First-principles data

formula  system  functional  d(B–Ge) at the TS (bond formed) [angstrom]  d(Cl–H) at the TS (bond formed) [angstrom]  R(Ge-H) in the transition-state geometry, bond broken [angstrom]  R(B-Cl) in the transition-state geometry, bond broken [angstrom]  lower-bound estimate of the transition structure's imaginary frequency [1/cm]
Si(001)-2x1:H  reaction BCl3(g) + H* → BCl2* + HCl(g) (exchange with a surface group; the two bonds swap partners) at a surface Ge atom next to Ge, surface supercell of 2.36 nm²  r2SCAN+rVV10  2.23  1.56  1.97  2.33  655